Computed values

ordered Ta$_{0.5}$Nb$_{0.5}$O$_2$ (Pmmm), uniaxial [010] strain of -1.2%; r2SCAN; density of states within about 0.4 eV of the Fermi energy 0.396 states/eV per atom; uniaxial stress (tension positive) -5.501 GPa
WMo2ReS8 (Pmm2, orthorhombic), -0.75% strain applied along the [001] axis; PBE+D3(BJ); density of states within about 0.4 eV of the Fermi energy 0.239 states/eV per atom; energy difference ΔE with respect to the unstrained lattice 0.601 meV/atom; uniaxial stress (tension positive) -1.423 GPa
PbC$_{11}$ (P-6m2); LDA; density of states within about 0.4 eV of the Fermi energy 0.101 states/eV per atom
ordered In$_{0.5}$Al$_{0.5}$Sb (Cm), uniaxial [010] strain of +2%; LDA; density of states within about 0.4 eV of the Fermi energy 0.530 states/eV per atom
Mo6NiSe8 (R-3); PBEsol; density of states within about 0.4 eV of the Fermi energy 0.710 states/eV per atom; spin polarization near the Fermi level -5.93 %; largest local spin magnetic moment μ$_{spin}$ 0.155 Bohr magnetons
CsCl-type MnHg (Pm-3m), (111) in-plane biaxial strain of +3%; r2SCAN+rVV10; density of states within about 0.4 eV of the Fermi energy 0.477 states/eV per atom; largest local spin magnetic moment μ$_{spin}$ 4.213 Bohr magnetons [observed: unstrained MnHg (Pm-3m): ordered moment = 3.9 μB (for Mn, neutron diffraction)]
Hf$_4$ZrNbN$_6$ (P3m1), (0001) in-plane biaxial strain of -3%; r2SCAN; density of states within about 0.4 eV of the Fermi energy 0.291 states/eV per atom; energy difference ΔE with respect to the unstrained lattice 33.81 meV/atom; average in-plane stress (tensile positive) -16.33 GPa
ordered Ti$_2$Mg$_{0.5}$Zn$_{0.5}$S$_4$ (F-43m); PBEsol; density of states within about 0.4 eV of the Fermi energy 0.661 states/eV per atom
SrScCu$_{10}$ (P6/mmm); RPBE; density of states within about 0.4 eV of the Fermi energy 0.506 states/eV per atom
ordered Mg$_{0.5}$Zn$_{0.5}$ (P6$_3$/mmc), +2.4% axial strain along [0001] at fixed cross-section; PBE; density of states within about 0.4 eV of the Fermi energy 0.343 states/eV per atom; uniaxial stress (tension positive) 1.383 GPa
ordered Hf$_{0.125}$Ti$_{0.875}$Si (Cm); PBE; density of states within about 0.4 eV of the Fermi energy 0.403 states/eV per atom
Au2CuSn3 (R-3c), at 1.5 GPa; RPBE (remark: doubtful: the average over energy may be far from the value at the Fermi level itself, and can even change the other way); density of states within about 0.4 eV of the Fermi energy 0.342 states/eV per atom